First-principles data

Formula; Symmetry; Functional; Lowest ω_opt(Γ) (< 0 if imaginary) [cm^-1]
Pb3SSeTe; P3m1; PET-OMat-S (machine-learned potential); 16.42